Simulation summary

single gas-phase pair of neutral Ne and Cd atoms, lowest-energy electronic solution found, vs. two non-interacting atoms by scalar-relativistic LDA (remark: not checked against measurements) -> interaction energy at a separation of 0.2 Å 8848.0 eV, interaction energy at a separation of 0.25 Å 5440.0 eV, interaction energy at a separation of 0.3 Å 3562.8 eV, interaction energy at a separation of 0.35 Å 2469.4 eV, interaction energy at a separation of 0.4 Å 1778.8 eV, interaction energy at a separation of 0.45 Å 1294.7 eV
aqueous half-reaction [Cu(OH)4]⁻ + H2O + H⁺ + e⁻ ⇌ [Cu(OH)3(H2O)2]⁻ by ωB97M-V/SMD//B3LYP-D4 with 12 explicit outer waters (remark: the method's mean absolute error on like measurements is 0.19 V) -> E° vs SHE 2.07 V
single gas-phase pair of neutral H and I atoms, lowest-energy electronic solution found, vs. two non-interacting atoms by scalar-relativistic MP2 (remark: not checked against measurements) -> interaction energy at a separation of 1.2 Å -0.238 eV, interaction energy at a separation of 1.3 Å -1.956 eV
InGaZnO4 quenched into the amorphous state at 270 K ps⁻¹, Zn atom (bonded to 4 O; 3.66 Å from the defect) at interstitial H (charge -1; as H on metal; nearest metals Ga at 1.8 Å, Zn at 1.8 Å, Zn at 2.0 Å, Ga at 2.7 Å and In at 3.5 Å) by DFT-r2SCAN (remark: such values missed their lab check; a learned potential made the glass; usually not the lowest form at this charge) -> ⁶⁷Zn quadrupole coupling C_Q (eQV_zz/h) 18.6 MHz, EFG tensor asymmetry 0.84
bilayer of α-In2Se3-type Ga2S3 (fourfold side down) in AbBcA CaAbC stacking, stacking sequence read from the bottom up, capital letters denote anions by DFT (LDA) (remark: not checked against measurements) -> VBM relative to the vacuum level above -6.927 eV, conduction band minimum relative to the top vacuum level -6.710 eV
bare Si(100) p(2×2) surface with tilted dimers, reacted SiMe3(OMe) (split into C3H9OSi (on Si) and CH3 (on Si)), areal coverage of 0.85 per square nanometer by r2SCAN on r2SCAN+rVV10 geometries (remark: other products may be lower) -> E_vac(with adsorbate) − E_vac(without adsorbate) -0.61 eV
CH3CHCH2/RhSi(011) (MnP-type, Si-terminated, axes b < a < c) by optB88-vdW//rev-vdW-DF2 (remark: the same calculation in rev-vdW-DF2 missed its lab check on binding energies) -> harmonic ΔG_ads at 200 °C, 10 Pa 0.33 eV, harmonic ΔG_ads at 300 °C, 10 Pa 0.61 eV, harmonic ΔG_ads at 400 °C, 10 Pa 0.88 eV
Sc dopant on the Al sublattice at the (11-20)-plane 180° domain wall in wurtzite AlN, (11-20) armchair IDB, defect in the 0 charge state, 107 Å² of wall per defect, wall constrained to stay flat while moving by r2SCAN+rVV10 (remark: not checked against measurements) -> easier-direction activation barrier for a domain-wall step across the defect 1.872 eV, energy barrier for the domain wall to step through the defect in the harder direction 1.872 eV, maximum cumulative energy rise as the domain wall passes the defect, easier direction 2.111 eV, maximum cumulative energy rise as the domain wall passes the defect, harder direction 2.111 eV, domain-wall motion barrier without the defect, for the same wall area 2.042 eV
single gas-phase pair of neutral Zr and Hg atoms, lowest-energy electronic solution found, vs. two non-interacting atoms by scalar-relativistic r2SCAN (remark: not checked against measurements) -> interaction energy at a separation of 0.35 Å 10759.5 eV, interaction energy at a separation of 0.4 Å 7409.9 eV, interaction energy at a separation of 0.45 Å 5185.5 eV, interaction energy at a separation of 0.5 Å 3690.3 eV, interaction energy at a separation of 0.6 Å 2014.9 eV, interaction energy at a separation of 0.7 Å 1179.3 eV
aqueous conversion of [Cu(OH)(H2O)5]⁺ (octahedral, doublet) to [Cu(OH)(H2O)3]⁺ (square planar, doublet), H₂O(l) used to balance the equation by ωB97M-V/SMD//B3LYP-D4 with no outer waters (remark: not checked against measurements) -> change in standard Gibbs free energy at 25 °C 13.3 kJ/mol
adsorbed CH3C(CH)C(CH2)CH3 on Ru(10-15) by optB88-vdW//rev-vdW-DF2 (remark: the same calculation in rev-vdW-DF2 missed its lab check) -> formation energy (reference species: CH4(g), H2(g)) 3.61 eV
zinc-blende SiGe, complex of Ge-site P and a Si vacancy (P_Ge–V_Si), an ordered alloy, charge 0, spin 1/2, about Cs symmetry, nucleus: Si with 4 Ge at 2.39 to 2.43 Å, 5.91 Å from the atom with the most spin, mean of 2 alike by DFT-HSE06 (remark: the isotropic part lacks core polarization) -> ²⁹Si isotropic hyperfine coupling constant -19.9 MHz, b(²⁹Si) (A∥ = a + 2b) -4.04 MHz